Calculated properties

TASK predicts that substitutional Zn on an Hf site near the amorphous HfO₂/amorphous In₃GaZn₂O₈ interface (5.8 Å from interface 2 in a-HfO₂, coordinated by 6 O) (remark: one site in one model; a metastable level in HSE06; the same calculation in HSE06 missed its lab check) has a trap energy E_T − E_V for the 0/-1 transition, with respect to the a-In₃GaZn₂O₈ valence band of 0.30 eV and a trap energy E_T − E_V for the -1/-2 transition, with respect to the a-In₃GaZn₂O₈ valence band of 0.28 eV.